* a-InGaZnO₄, Zn atom (bonded to 4 O at 1.91 to 2.18 Å), defect-free, quenched sample 5: r2SCAN with semicore states (remark: such values missed their lab check; a learned potential made the glass) C_Q (e²qQ/h) of ⁶⁷Zn 44.6 MHz